We ran HSE06 on a scandium-for-hafnium substitution (Sc_Hf) in hafnium dioxide (HfO2) (space group Pca2_1) (charge +1, spin 1, about C1 symmetry, nucleus: Hf with 7 O at 2.09 to 2.22 Å, 2.14 Å from the atom with the most spin) (remark: a lower, rearranged state exists; the electron may be partly the host's own; the isotropic part lacks core polarization) and found that its A_iso(¹⁷⁷Hf) is -10.5 MHz and its dipolar ¹⁷⁷Hf hyperfine coupling constant T (A∥ = a_iso + 2T) is -0.41 MHz.